DFT results

* Mg3CdTe4 (P-4m2), Sc on Mg's site: the study of a defect in HSE06 (with r2SCAN+rVV10's lattice and size correction) deepest defect energy level above the VBM or below the CBM, whichever is closer (DFT-HSE06) 0.61 eV, HSE06 donor transition level of the dopant below the conduction-band minimum 0.61 eV
* SnZn₁₀Rh₁₈B₈ (P4/mbm): DFT-r2SCAN density 9.88 g/cc, formation energy ΔEcp relative to the most competing phases 22 meV atom⁻¹, E_coh per atom 4.94 eV/atom, total density of states (TDOS) at EF 0.26 per eV per atom
* AlInZnO₄ (Cmcm): DFT-r2SCAN formation energy from the elements -2.25 eV/atom
* Mo₄Pr₂O₁₅ (P-1), (1 0 1) surface: DFT-r2SCAN r²SCAN adsorption energy E_ads of molecularly adsorbed H₂ -0.13 eV
* ordered Mg₀.₂₅Cd₀.₇₅S (P-43m): HSE06+D3 calculated energy gap 2.77 eV
* AlRh₅Zr₂ (Pbam): DFT-r2SCAN net magnetization 0.00 μB/atom
* AgSmO₂ (R-3m): DFT-r2SCAN density 6.78 g/cc, formation energy ΔEcp relative to the most competing phases 12 meV atom⁻¹
* HgCu₂GeTe₃S (Cm), (1 1 1) surface: r2SCAN+rVV10 surface formation energy 0.48 J m⁻²
* Sr₃Li₄Si₂N₆ (C2/m): r2SCAN+rVV10 density 3.95 g/cc, formation energy ΔEcp relative to the most competing phases -22 meV atom⁻¹, E_coh per atom 4.50 eV/atom
* Zn₆Ba₂Ge₃ (P-62m): DFT-r2SCAN formation energy from the elements -0.36 eV/atom
* Au₃BaSi (I4mm), (1 1 2) surface: RPBE ΔE_ads of undissociated H₂O at the RPBE level -0.51 eV
* Zn15SnTa8N24 (P1): r2SCANh volume 12.8 Å^3/atom
* orthorhombic magnesium tin nitride, (1 2 0) surface: DFT-r2SCAN surface formation energy 1.75 J m⁻²
* Ni₂B (dinickel boride) (I4/mcm), (2 1 1) surface: DFT-r2SCAN (remark: on (211), next to Ni) dissociative adsorption barrier of gas-phase H₂O (r2SCAN) 0.29 eV, Ea(H₂O* dissociation, r2SCAN) 0.96 eV, r2SCAN saddle-point energy for H₂O dissociation 0.29 eV, adsorption energy ΔE_ads of H₂O dissociated into neighboring fragments, calculated with r2SCAN -0.88 eV
* AlHg₂CuSe₄ (I-42m): DFT-HSE06 calculated direct gap Eg^dir 0.87 eV, calculated Eg (with SOC) 0.78 eV
* Ru₂ZrY (P4/mmm), (1 1 0) surface: r2SCAN+rVV10 surface formation energy 2.24 J m⁻²
* FeIr (Pm-3m), double counting: fixed, kelvin: 1200: r2SCAN+DMFT at 1200 K with a fixed double counting, paramagnetic Eg (DMFT, paramagnetic) 0.0 eV
* TlTaTi₂ (Cmcm): DFT-r2SCAN formation energy from the elements 0.01 eV/atom
* SmNiIn (P-62m): DFT-r2SCAN (remark: 4f moments left out) net magnetization 0.00 μB/atom
* Mo₃CsTe₃ (P6₃/m), (11-20) surface: r2SCAN+rVV10 surface formation energy 0.33 J m⁻²
* RuAuTe₄ (P2/m): DFT-r2SCAN formation energy from the elements -0.19 eV/atom
* Ni₅O₆ (C2/m): r2SCAN+U formation energy from the elements -1.08 eV/atom
* fcc magnesium metal: DFT-r2SCAN net magnetization 0.00 μB/atom
* cubic Laves phase W₂Hf: DFT-r2SCAN bulk modulus 231 GPa